First-principles data

cubic NbRh3(100) on tetragonal CuAl2(101), fit 2
functional: r2SCAN+rVV10
work of separation: 4.86 J/m²
shortest distance across: 2.42 Å
contact potential: -0.0325 eV

rhombohedral Ba3As2O8(0001) on cubic Si(111)
functional: r2SCAN+rVV10
shortest distance across: 3.52 Å

cubic SiGe(110)/hexagonal CuAlO2(10-10) heterojunction
functional: r2SCAN+rVV10 with HSE06 band edges
valence offset (film less substrate): 1.75 eV
conduction offset (film less substrate): -0.746 eV

P-4m2 Si3Ge(210) [diamond structure (310)] on Pnma Sr2Sn(001)
functional: r2SCAN+rVV10
work of separation: 1.82 J/m²
shortest distance across: 2.77 Å
interface dipole: 2.38 eV

Ti3VC4 (#166), partner: Cu(001)
functional: DFT (r2SCAN)
work of adhesion to Cu(001) by r2SCAN: 1.86 J/m²
wetting ratio with Cu(001) by r2SCAN: 0.532
energy of the interface with Cu(001) by r2SCAN: 1.47 J/m²

rhombohedral MgB9N(0001)/hexagonal MoSe2(0001) heterojunction
functional: r2SCAN+rVV10 with HSE06 band edges
valence offset (film less substrate): -0.391 eV
conduction offset (film less substrate): 0.561 eV

Sc4C2S (Cmcm)
functional: DFT (r2SCAN)
work of adhesion to Al(111) by r2SCAN: 2.08 J/m²
wetting ratio with Al(111) by r2SCAN: 1.104

I41/a BaWO4(001) on Pm-3m BaSnO3(100)
functional: r2SCAN+rVV10 with HSE06 band edges
valence offset (film less substrate): -1.14 eV
conduction offset (film less substrate): 2.49 eV

I4/mmm Y2BiO2(001) on Fm-3m Pd(100)
functional: r2SCAN+rVV10
work of separation: 3.65 J/m²
shortest distance across: 3.04 Å
contact potential: -1.22 eV

W(100) [Pm-3n] on tetragonal HfH2(101)
functional: r2SCAN+rVV10
work of separation: 3.82 J/m²
shortest distance across: 1.90 Å
contact potential: 1.32 eV

cubic SrSe(100)/cubic ZnSe(110) heterojunction
functional: r2SCAN+rVV10 with HSE06 band edges
valence offset (film less substrate): 0.0596 eV
conduction offset (film less substrate): 0.658 eV

1L-MgI2/1L-PtSeS
functional: r2SCAN+rVV10 with HSE06 band edges
electron barrier from the lower sheet into the upper: 2.06 eV

hexagonal TaGe2(0001) on hexagonal KSnAs(10-10)
functional: r2SCAN+rVV10
shortest distance across: 2.36 Å
interface dipole: 1.59 eV

Rh3Ir (#139)
functional: DFT (r2SCAN)
density: 15.05 g/cm³
energy above competing phases: 3 meV/atom
cohesive energy: 5.88 eV/atom
states at Fermi level: 1.10 per eV per atom

Fm-3m BaO(100) on P4/nmm PrSF(001), fit 2
functional: r2SCAN+rVV10 with HSE06 band edges
remark: 4f levels left out
valence offset (film less substrate): 1.37 eV
conduction offset (film less substrate): 2.52 eV

orthorhombic In4Te3(010) on cubic YNiBi(110)
functional: r2SCAN+rVV10
work of separation: 1.20 J/m²
shortest distance across: 2.47 Å
interface dipole: 0.634 eV

monoclinic BiO2(100)/orthorhombic AlGaN2(100) [wurtzite (11-20)] heterojunction
functional: r2SCAN+rVV10 with HSE06 band edges
valence offset (film less substrate): -1.13 eV
conduction offset (film less substrate): -3.21 eV

R-3m RbHoO2(10-14) on Pnma SrGd2O4(101), fit 2
functional: r2SCAN+rVV10 with HSE06 band edges
remark: 4f levels left out
valence offset (film less substrate): 0.0285 eV
conduction offset (film less substrate): 0.00462 eV

cubic HoMg(110) on tetragonal AgInTe2(110)
functional: r2SCAN+rVV10
remark: this method failed a lab check: work of separation
work of separation: 1.77 J/m²

Ti2Ni2Si3 (Cmcm)
functional: DFT (r2SCAN)
bulk modulus: 175 GPa

film of Nb(110) on YOF(0001)
functional: r2SCAN+rVV10 with HSE06 band edges
electron barrier: 2.27 eV

CdMgSe (Cd content 50%)/ZnMgSe (Zn content 50%), (001) orientation, at the in-plane lattice constant of InP
functional: HSE06+SOC
electron barrier from the first layer into the second: 0.451 eV
hole barrier from the first layer into the second: -0.0155 eV
computed first layer's gap: 2.33 eV
computed second layer's gap: 2.76 eV

GaSb/In0.625Al0.1875Ga0.1875As0.125Sb0.875 on GaSb(001)
functional: HSE06+SOC
electron barrier from the first layer into the second: -0.110 eV
hole barrier from the first layer into the second: -0.0449 eV
computed first layer's gap: 0.589 eV
computed second layer's gap: 0.434 eV

cubic CaO(100)/cubic AlAs(110) heterojunction
functional: r2SCAN+rVV10 with HSE06 band edges
valence offset (film less substrate): -2.30 eV
conduction offset (film less substrate): 1.03 eV